Simulation summary

[HSE06] C32H34N2O2S2 (P-1): calculated band gap = 1.11 eV
[r2SCAN+rVV10] Ta2VSe6 (C2/m): states at Fermi level with spin-orbit coupling = 0.20 per eV per atom